{"formula": "tetragonal ScTaO4 (scandium tantalum oxide)", "sg": "I-4m2, No. 119", "case": "under uniaxial strain of -1.5% in the [001] direction", "xc": "PET-OMAD-S (machine-learned potential)", "remark": "without LO-TO splitting", "top optical phonon [cm-1]": 673}
{"formula": "tetragonal Zn3SnTe4 (zinc tin telluride)", "sg": "I-42m, No. 121", "xc": "r2SCAN", "remark": "without LO-TO splitting", "top optical phonon [cm-1]": 178}